First-principles data

B1 P1 (space group #216), Shockley partial of 90° character, Burgers vector 1/6⟨112⟩, line along ⟨110⟩, glide plane (111), core structure: glide set, with the double-period reconstruction, dipole array with cores 16 Å apart
functional: DFT-r2SCAN
remark: not checked against measurements
shortest B-P bond length at the B core: 1.90 Å
length of the most extended boron–phosphorus bond at the boron core: 2.10 Å
length of the B-B bond at the B dislocation core: 1.84 Å